Compound & Symmetry & System & experiment & Theory & Remark & Result \\
\hline
fluorite cadmium fluoride & - & - & band gap = 8.0 eV (approximate) & HSE06@PBE & - & calculated electronic band gap 4.9 eV \\
CuAu2TeS3I & Cm & - & - & PBE & - & lowest ω$_{opt}$(Γ) (< 0 if imaginary) 11.62 cm⁻¹ \\
GaScO$_{3}$ & R3m & - & - & RPBE & doubtful: the cell is unstable against strain in DFT & C$_{11}$ 217.1 GPa; C$_{12}$ 207.1 GPa; C$_{13}$ 54.33 GPa; C$_{33}$ 251.0 GPa; C$_{44}$ 47.86 GPa \\
Ti3NbN4 & P4/mmm & +2.4% uniaxial strain along [110] & - & PBE & - & calculated electronic band gap 0.0 eV \\
MoVN$_{2}$ & P4/mmm & with the lattice vectors of ZrVN$_{2}$ & - & PBEsol & - & average DOS within approximately ±0.2 eV of the Fermi level 0.931 states/eV per atom; mean Fermi velocity ⟨v$_{F}$⟩ 3.295 10⁵ m/s \\
PdNi3Si4 & Pm & +3% biaxial strain in the (001) plane, other dimensions held & - & LDA & - & average DOS within approximately ±0.2 eV of the Fermi level 0.280 states/eV per atom; half-trace of the in-plane stress tensor (compression negative) 11.24 GPa \\
Zn$_{3}$InGaO$_{6}$ & R3m & ε = +3% along [0001], all other strain components zero & - & PBE+D3(BJ) & - & m$_{h}$* (harmonic average over directions) 0.837 m_e \\
In$_{2}$Ga$_{2}$As$_{3}$Sb & P3m1 & - & - & PBEsol & - & length of lattice vector a 4.215 Å; c 14.01 Å; volumetric mass density 5.512 g/cm³; average nearest-neighbour interatomic distance 2.566 Å \\
La$_{4}$Zr$_{3}$O$_{12}$ & R$\bar{3}$ & - & - & PBEsol & - & volumetric mass density 6.606 g/cm³; average nearest-neighbour interatomic distance 2.139 Å; length of lattice vector a 5.805 Å; c 26.39 Å; avg. NN distance at the Zr site (6 neighbors) 2.100 Å \\
YSn2Pb & P4/mmm & - & - & LDA & - & V/N 25 Å³ per atom \\
Y2InGaO6 & R3 & at 4 GPa & - & r²SCAN & - & length of lattice vector a 5.485 Å; c 14.44 Å; volumetric mass density 6.070 g/cm³; average nearest-neighbour interatomic distance 2.062 Å; min. O–1NN distance 1.988 Å; d$_{max}$ from O to its first coordination shell 2.369 Å \\
EuNi$_{2}$Ge$_{3}$ & I4/mmm & - & - & PBE+U & - & formation energy -0.4 eV/atom \\
MgPt$_{3}$N$_{3}$F$_{3}$ & Pm & - & - & PET-MAD-S 1.6 (machine-learned potential) & - & lowest ω$_{opt}$(Γ) (< 0 if imaginary) 53.10 cm⁻¹ \\
ordered W$_{0.75}$Mo$_{0.25}$O$_{3}$ & Pmm2 & -2.4% isotropic strain within the (001) plane & - & HSE06@PBE & - & calculated lowest direct bandgap 1.957 eV \\
Zr$_{4}$Cr$_{3}$N$_{7}$ & C2/m & -1% [100] uniaxial strain & - & PBEsol & - & net magnetization 0.5 Bohr magnetons per atom \\
Ga$_{4}$TeSe$_{2}$S & P3m1 & - & - & PBE+D3(BJ) & without LO-TO splitting & highest optical phonon frequency at Γ 309 cm⁻¹ \\